Computed values

compound; space group; system; method; median mean free path Λ of thermal energy carriers [nm]; median heat-carrier speed [km/s]; median relaxation time τ of the heat carriers [ps]
La5InS8; #82; absolute temperature 300 K; r2SCAN; 21; 2.2; 8.9
CaSc2S4; Pnma; at 600 K; r2SCAN; 6.3; 3.2; 1.9
CdSnAsP; #9; absolute temperature 600 K; r²SCAN+rVV10; 140; 2.2; 60
Gd4Al4O11; #6; absolute temperature 300 K; r2SCAN; 86; 3.2; 23
Ta2Se; #129; absolute temperature 300 K; r²SCAN+rVV10; 30; 1.9; 14
CuGa3As2Te2; #115; absolute temperature 300 K; r²SCAN+rVV10; 98; 2.1; 50
ZnScRhO4; Imma; at 300 K; r2SCAN; 140; 3.1; 36
CsAgUTe3; Cmcm; at 300 K; r²SCAN+rVV10; 18; 1.3; 15